Sr3AsSb (Pmmn), on the lattice of Sr3AsBi | HSE06 | ⟨d_NN⟩: 3.197 angstrom | Sb-site bond length averaged over the 8 nearest neighbours: 3.563 angstrom
Pd2La2O5 (P42/m), +4.5% shear, axes [001] and [110] | r2SCAN | ⟨d_NN⟩: 2.140 angstrom | minimum distance from O to its nearest neighbors: 2.023 angstrom | first-shell O bond distance (max.): 2.382 angstrom